Computed values

NaBi (space group P4/mmm) was studied in PBE, where its N(E) within ~0.2 eV of E_F equals 0.382 states/eV per atom and its average Fermi velocity equals 10.50 10⁵ m/s.
Within LDA, antiperovskite Ni3CdN is found to have a N(E) within ~0.2 eV of E_F of 0.638 states/eV per atom.
Within PBEsol, alpha-lanthanum dicarbide (under an applied pressure of 8 GPa) is found to have a N(E) within ~0.2 eV of E_F of 0.306 states/eV per atom, an average Fermi velocity of 7.799 10⁵ m/s, a polarization-averaged intraband plasma energy of 6.090 eV, an ab-plane unscreened plasma frequency of 5.685 eV, a Drude plasma frequency for light polarized along c of 6.828 eV and a direction-averaged ρλ of 11.58 10⁻¹⁶ Ω m².
Within r²SCAN, MgCu2-type BaRh2 (cell parameters taken from SrRh2) is found to have a N(E) within ~0.2 eV of E_F of 1.070 states/eV per atom, a polarization-averaged intraband plasma energy of 4.279 eV and a direction-averaged ρλ of 9.316 10⁻¹⁶ Ω m².
Within PBE, iridium is found to have a N(E) within ~0.2 eV of E_F of 0.973 states/eV per atom and an average Fermi velocity of 7.541 10⁵ m/s.
hR3-calcium disilicide was studied in PBEsol, where its N(E) within ~0.2 eV of E_F equals 0.286 states/eV per atom, its average Fermi velocity equals 4.050 10⁵ m/s, its Hill shear modulus equals 48.02 GPa, its Hill-averaged Young's modulus equals 115.7 GPa, its second-order elastic constant C11 equals 134.2 GPa and its second-order elastic constant C12 equals 41.00 GPa.
Within RPBE, strontium disilicide (space group P6/mmm) (cell parameters taken from SrGa2) is found to have a N(E) within ~0.2 eV of E_F of 0.600 states/eV per atom and an average Fermi velocity of 6.314 10⁵ m/s.
Within PBEsol, B1 zirconium carbide ((001) biaxial strain, ε = +2.25%) is found to have a N(E) within ~0.2 eV of E_F of 0.153 states/eV per atom, an average Fermi velocity of 5.438 10⁵ m/s, a polarization-averaged intraband plasma energy of 3.206 eV, an ab-plane unscreened plasma frequency of 3.233 eV, a Drude plasma frequency for light polarized along c of 3.151 eV and a direction-averaged ρλ of 30.18 10⁻¹⁶ Ω m².
fcc potassium was studied in LDA, where its N(E) within ~0.2 eV of E_F equals 0.727 states/eV per atom, its average Fermi velocity equals 8.089 10⁵ m/s, its Hill shear modulus equals 1.52 GPa and its second-order elastic constant C44 equals 3.22 GPa. When K (bcc, Im-3m) is measured, the shear modulus is 1.3 GPa.
Within revPBE+D3(BJ), Ag1 Al2 Cu1 (space group P3m1) (remark: doubtful) is found to have a N(E) within ~0.2 eV of E_F of 0.270 states/eV per atom.
rock-salt cadmium telluride was studied in LAK, where its N(E) within ~0.2 eV of E_F equals 0.440 states/eV per atom, its average Fermi velocity equals 4.426 10⁵ m/s and its relative energy vs. the sphalerite-type polymorph equals 249.4 meV atom⁻¹.
HfWTiC3 (space group P3m1) (on the lattice of HfWVC3) was studied in PW91, where its N(E) within ~0.2 eV of E_F equals 0.255 states/eV per atom.
Within rev-vdW-DF2, N4 Nb2 Ru1 Zr1 (space group P-6m2) (cell parameters taken from ZrTaNb2N4) (remark: doubtful) is found to have a N(E) within ~0.2 eV of E_F of 0.505 states/eV per atom.
Within PBEsol, Pd3Lu (space group Pm-3m) is found to have a N(E) within ~0.2 eV of E_F of 0.645 states/eV per atom, an average Fermi velocity of 3.867 10⁵ m/s, a Hill shear modulus of 67.42 GPa, a Hill-averaged Young's modulus of 177.0 GPa, a second-order elastic constant C11 of 216.5 GPa and a second-order elastic constant C12 of 128.0 GPa.
Within PBE, Ta2Nb3 (space group R-3m) (on the lattice of Ta2Mo3) is found to have a N(E) within ~0.2 eV of E_F of 1.177 states/eV per atom.
Within PBEsol, TaAl (space group P4/mmm) is found to have a N(E) within ~0.2 eV of E_F of 0.375 states/eV per atom, an average Fermi velocity of 6.084 10⁵ m/s, a polarization-averaged intraband plasma energy of 5.420 eV, an ab-plane unscreened plasma frequency of 4.742 eV, a Drude plasma frequency for light polarized along c of 6.570 eV and a direction-averaged ρλ of 12.58 10⁻¹⁶ Ω m².